DFT results

Task: estimate the HSE result for calcium lutetium oxide (CaLu2O4) in Fd-3m.
Answer: Poisson's ratio (Hill average) 0.315, longitudinal speed of sound in a polycrystal 5.281 km/s, transverse speed of sound in a polycrystal 2.747 km/s and elastic Debye temperature 370.5 K

Q: What does PBEsol+DMFT give for barium manganese oxide (BaMnO2) in P3121?
A: The largest lasting moment of a d shell in the paramagnet is 4.773 μB and the largest instantaneous moment of a d shell is 4.797 μB.

Q: What does BEEF-vdW give for intermetallic AuAg in I41/amd (started as Fddd)?
A: The bulk modulus is 95 GPa.

Q: What does r²SCAN give for lanthanum copper hafnium sulfide (La3CuHfS7) in P63 (remark: doubtful: it relaxed to a cell whose proportions differ from the given one's by over 8%)?
A: The static dielectric constant is 14.9.

Q: What does r²SCAN give for Sc3S in Cmcm (-3% uniaxial strain along [010])?
A: The lattice constant a is 3.542 Å, the lattice constant b is 10.63 Å, the lattice constant c is 8.390 Å, the density is 3.511 g/cm³, the mean distance to the nearest neighbour is 2.675 Å and the shortest distance from Sc to its first shell of neighbours is 2.671 Å.

Task: estimate the r²SCAN result for CuAgAl2S3Te in Cm.
Answer: volume 21.6 Å³ per atom

Q: What does SOGGA11 give for intermetallic MgYAu2 in P63/mmc?
A: The volume is 21.4 Å³ per atom.

Q: What does r²SCAN give for LiSr2AuO4 in P4/mmm (-1% biaxial strain in the (001) plane)?
A: The calculated smallest direct gap is 1.708 eV.

Task: estimate the PET-OMAD-S (machine-learned potential) result for intermetallic MoRh8 in I4/mmm (-2% biaxial strain in the (001) plane).
Answer: energy relative to the unstrained cell 16.68 meV/atom and mean in-plane stress, positive in tension -10.08 GPa

Task: estimate the GGA-PBEsol result for MgHgZnCdS4 in Cm.
Answer: hole mass (harmonic mean over directions) 0.294 m_e

Q: What does HISS give for Ga3PAs2 in C2/m (C2/m order with 56% unlike pairs)?
A: The density of states within about 0.4 eV of the Fermi level is 0.381 states/eV per atom.

Q: What does WC give for intermetallic NiPt6In in P4/mmm?
A: The density of states within about 0.2 eV of the Fermi level is 1.294 states/eV per atom.